Simulation summary

Within r2SCAN+rVV10 on rescaled r2SCAN geometries, C trapped at a vacancy of Si in Pd2Si in P-62m (the lowest of the inequivalent Si sites) (remark: not checked against measurements) is found to have a log10 of the vacancy concentration per host atom required to trap 50% of the C at 100 °C of -11.6, a log10 of the vacancy concentration per host atom required to trap 50% of the C at 400 °C of -7.0 and a log10 of the vacancy concentration per host atom required to trap 50% of the C at 800 °C of -5.0. Within HSE06-D3(BJ)//r2SCAN+rVV10, the etch step *In + *AsH2 + HF(g) → *In-F + AsH3(g) (HF turning AsH2 into AsH3, with its F going to In; once the site has reacted with 2 HF) on bare In0.5Ga0.5As(110) (1.46 nm² cell) (remark: not checked against measurements; a higher saddle may lie on the way; the alloy is an ordered stand-in; the barrier may be largely the molecule's release from another site; the saddle covers only a later part of the step; the saddle covers only part of the step) is found to have a transition-state energy relative to the adsorbed products of 0.82 eV.